DFT results

Formula  Symmetry  Theory  Result
Cr2KLuO8  P-3m1  r²SCAN+SOC  VB spin splitting 0.00 meV; valence-band spin-splitting constant 0.00 eV Å; conduction-band spin splitting Δc 0.00 meV; spin-splitting parameter α of the conduction band 0.00 eV Å
In3Se8Tl5  P-42m  r²SCAN+rVV10  mean Bader basin volume V_Bader of Tl 27.0 Å3; mean Bader basin volume V_Bader of In 19.4 Å3; mean Bader basin volume V_Bader of Se 31.8 Å3
Ba8PSn2  C2/m  r2SCAN  formation energy from the elements -0.64 eV atom⁻¹
YCuBN  P4/nmm  r2SCAN  PDOS(EF) of yttrium 4d orbitals per eV per atom of Y 0.34; PDOS(EF) of copper 3d orbitals per eV per atom of Cu 0.16; PDOS(EF) of boron 2p orbitals per eV per atom of B 0.35; PDOS(EF) of nitrogen 2p orbitals per eV per atom of N 0.16
Ga3Ti2  P4/m  r2SCAN  average interband ε₂ between 800 and 2500 nm 31
Y2InTe4  C2/m  r²SCAN+rVV10  density of states at the Fermi level with spin-orbit coupling 0.33 per eV per atom
Ba2Sr2CaTi5O15  Pm  r2SCAN  splitting of the top two valence bands 0.04 eV
IrPd3V2  Pmm2  r2SCAN  average V Bader charge 1.20 e; average Ir Bader charge -0.84 e; average Pd Bader charge -0.52 e
Fe2Sc6Si  Immm  r2SCAN  average Sc Bader charge 1.14 e; average Fe Bader charge -2.16 e; average Si Bader charge -2.51 e
AuO2Zr2  I4/mmm  r2SCAN  worst-axis ρ0λ 33.7 ×10⁻¹⁶ Ω m²
C16H12CoO6  P2_1/c  r²SCAN+rVV10  hole mass parallel to the c-axis 46 m₀
AlMnPd2  P4/mmm  r2SCAN  DOS at EF 0.40 per eV per atom
CrIr2Ta  P4/mmm  r2SCAN  PDOS(EF) of tantalum 5d orbitals per eV per atom of Ta 0.23; PDOS(EF) of chromium 3d orbitals per eV per atom of Cr 0.43; PDOS(EF) of iridium 5d orbitals per eV per atom of Ir 0.23
BaIrInSn  R3m  r2SCAN  formation energy from the elements -0.47 eV atom⁻¹
Sc3Fe7B2  R-3m  r2SCAN  reflectance at 450 nm 52 %; reflectance at 550 nm 54 %; reflectance at 633 nm 58 %; reflectance at 650 nm 59 %
Hf6AuAs2  P-62m  r2SCAN  worst-axis ρ0λ 56.5 ×10⁻¹⁶ Ω m²